Computed values

Calculations on Ru substituting for Fe in FeF3 in I41/amd (1 in 8) with DFT (PBEsol) yield a substitution energy of 2.30 eV.